* gas-phase reaction Mo(MeCp)(CO)(NO) + Si(OH)3(Si(OH)3) → Mo(Si(OH)3)2(MeCp)(CO)(NO), second reactant: a molecular model of an oxygen vacancy, which is an Si-Si bond; surface modeled: silica: ωB97M-V//ωB97X-D3(BJ) (remark: another of the model's groups binds in the highest saddle, which may lie too low) κ_Eckart (highest TS, 100 °C) 1, κ_Eckart (highest TS, 200 °C) 1, κ_Eckart (highest TS, 300 °C) 1, κ_Eckart (highest TS, 400 °C) 1
* rutile SnO₂(110), hydroxylated with 4.7 terminal OH/nm² and 4.7 bridging OH/nm², reaction O-Sn(iPr)(NMe2)2* + H2O → O-Sn(iPr)(NMe2)(OH)* + HNMe2 (co-reactant's ligand exchange; following O-H* + Sn(iPr)(NMe2)3 → O-Sn(iPr)(NMe2)2* + HNMe2; the grafted Sn is bonded to one O of the surface), cell cross-section 1.29 nm² parallel to the surface: transition-state theory on rev-vdW-DF2//r2SCAN+rVV10 (remark: r2SCAN+rVV10 missed its lab check on barriers; a lower path may exist; sensitive to the slab's thickness) log10(k/s⁻¹) from the adsorbed state at 400 °C 9.9